Q: What does r²SCAN give for CuPtAsSe2 in Cmc21?
A: The g(EF) is 0.098 per eV per atom.

Q: What does r²SCAN give for CrLa5Pb3 in P-62m?
A: The g(EF) is 0.72 per eV per atom.

Q: What does r²SCAN give for BaZn5 in Pnma?
A: The g(EF) is 0.42 per eV per atom.

Q: What does r²SCAN give for Ga3RhScSn2Y2 in Amm2?
A: The g(EF) is 0.37 per eV per atom.

Task: estimate the r2SCAN+rVV10 result for KAuPaTe4 in P21/m.
Answer: g(EF) 0.22 per eV per atom

Q: What does r²SCAN give for CoGe2 in Pnnm?
A: The g(EF) is 0.24 per eV per atom.

Q: What does r²SCAN give for Ga5Ir4Ru in P4/mmm?
A: The g(EF) is 0.19 per eV per atom.

Task: estimate the r²SCAN result for CoRhSi in P4/nmm.
Answer: g(EF) 0.38 per eV per atom

Q: What does r²SCAN give for CaSe5Y4 in I4/m?
A: The g(EF) is 0.44 per eV per atom.

Task: estimate the r²SCAN result for Ca2Pt9Al16 in Immm.
Answer: g(EF) 0.31 per eV per atom

Task: estimate the r²SCAN result for Si2Sr3Zn2 in C2/m.
Answer: g(EF) 0.52 per eV per atom

Task: estimate the r²SCAN result for BaFe2Ga3 in Cmcm.
Answer: g(EF) 0.55 per eV per atom

Q: What does r²SCAN give for Au9Ca3Sb2 in Immm?
A: The g(EF) is 0.30 per eV per atom.

Task: estimate the r²SCAN result for K4Si23 in Pm-3n.
Answer: g(EF) 0.37 per eV per atom

Q: What does r²SCAN give for Au5MgZn in P4/mmm?
A: The g(EF) is 0.32 per eV per atom.

Q: What does r²SCAN give for NbW5 in Cmmm?
A: The g(EF) is 0.37 per eV per atom.